First-principles data

Within r²SCAN on HSE06 geometries, a La substitutional on Hf paired with a F substitutional on O in monoclinic hafnia (charge -1, spin 1/2, on the O site with 3 Hf at a mean 2.08 Å, about C1 symmetry, nucleus: O with 4 Hf at 2.12 to 2.29 Å, 2.12 Å from the atom with the most spin) (remark: this charge is never the stable one; in a test radical the isotropic part was over 25% off the all-electron value) is found to have an isotropic hyperfine interaction with the oxygen-17 nucleus of -9.40 MHz and an anisotropic part b of the ¹⁷O hyperfine interaction (A∥ = a_iso + 2b) of -7.01 MHz. An Ir substitutional on Al in sapphire (aluminum oxide) (charge +3, spin 3/2, about C3 symmetry, nucleus: O with 4 Al at 1.83 to 2.03 Å, 3.48 Å from the atom with the most spin, mean of 3 alike) was studied in r²SCAN on HSE06 geometries (remark: in a test radical the isotropic part was over 25% off the all-electron value), where its isotropic hyperfine interaction with the oxygen-17 nucleus equals -1.58 MHz and its anisotropic part b of the ¹⁷O hyperfine interaction (A∥ = a_iso + 2b) equals -1.24 MHz. Within DD-PBE0 on HSE06 geometries, a Nb substitutional on Zr in monoclinic zirconium dioxide (P21/c) (charge -1, spin 1, about C1 symmetry, nucleus: O with 2 Zr at 2.01 to 2.09 Å and 1 Nb at 2.13 Å, 2.13 Å from the atom with the most spin) is found to have an isotropic hyperfine interaction with the oxygen-17 nucleus of 3.17 MHz, an anisotropic part b of the ¹⁷O hyperfine interaction (A∥ = a_iso + 2b) of 1.33 MHz, a ¹⁷O CQ of -1.39 MHz and a site spin magnetisation (Voronoi-cell integration) of 0.070 electrons.